We ran r2SCAN+rVV10 on the (001) surface of NiPtTaTe2 [Pnma] (no spin) and found that its WF is 4.4 eV.